Simulation summary

rock-salt CsCl [Fm-3m], Ba substituting for Cs, 1 in 16 by SevenNet-0 (machine-learned potential) => energy of substitution -1.9 eV
lanthanum hexaboride [Pm-3m, #221], point defect N_B, 1 in 24 by WC (remark: doubtful: it includes the strain energy of another functional's geometry) => energy of substitution 1.9 eV
Hf3N4 [I41/amd], In substituting for Hf (4-fold site), 1 in 12 by DFT-PBEsol => energy of substitution 5.3 eV
NiNbSi [F-43m, #216], point defect Fe_Ni, 1 in 8 by SevenNet-l3i5 (machine-learned potential) => energy of substitution -0.4 eV
Ga4Te3Se [P3m1, #156], point defect Bi_Se, 1 in 4 by PBEsol+D4+SOC (remark: doubtful: it includes the strain energy of another functional's geometry) => energy of substitution 1.4 eV
Li4Br3Cl [Pm-3m, #221], point defect O_Br, 1 in 12 by MACE-MPA-0 (machine-learned potential) => energy of substitution 1.0 eV
SnSi5C6 [P3m1, #156], point defect Ga_Si (site 1 of 5), 1 in 15 by PBE+D3(BJ) (remark: doubtful: it includes the strain energy of another functional's geometry) => energy of substitution 2.2 eV
EuGe2-type strontium digermanide, point defect La_Sr, 1 in 9 by DFT-PBE => energy of substitution -0.2 eV
strontium chromate [P21/c, #14], point defect Y_Sr, 1 in 4 by DFT-PBEsol => energy of substitution -0.7 eV
Mg2ZnO3 [P-3m1], Sb substituting for Mg, under +1.2% of biaxial strain in the (0001) plane ({111} on the underlying cubic axes), 1 in 8 by PET-OMAD-S (machine-learned potential) => energy of substitution 7.4 eV
MoSi2C3 [P3m1, #156], point defect N_C (site 1 of 6), 1 in 24 by DFT-PBE => energy of substitution -1.5 eV
In2SeS [R3m, #160], point defect I_Se, 1 in 7 by PBE+D3(BJ) => energy of substitution 1.0 eV
silicon carbide [I-4m2, #119], point defect In_Si, under +0.5% of biaxial strain in the (001) plane, 1 in 16 by DFT-PBE => energy of substitution 4.2 eV
HfPtSe2Te2 [P3m1], Bi substituting for Te (next to 3 Pt), 1 in 8 by PET-OMat-S (machine-learned potential) (remark: doubtful: it includes the strain energy of another functional's geometry) => energy of substitution 0.6 eV
Bi3SbTe6, point defect As_Te (site 3 of 6) in a sheet, 1 in 12 by MACE-MPA-0 (machine-learned potential) => energy of substitution 1.0 eV
Ga2AsSb [Pmm2, #25], point defect Ge_As (site 1 of 2), 1 in 6 by DFT-PBEsol (remark: doubtful: it includes the strain energy of another functional's geometry) => energy of substitution 0.7 eV